* BiSb5SeTe8 in Cm, sheet, 1 layer: HSE06+D3 (remark: doubtful) electron affinity 4.15 eV